Computed values

DFT-PBEsol run on barium strontium silicide (BaSrSi₄) (No. 119), (100) facet, 6.7 Å thick finished: average nearest-neighbour interatomic distance = 2.617 angstrom, slab thickness d between the centres of the outermost atoms = 4.639 angstrom, smallest interatomic separation = 2.323 angstrom
MACE-MPA-0 (machine-learned potential) run on hexagonal Pd2Ge (P-62m) finished: mean atomic volume = 15.5 Å3/atom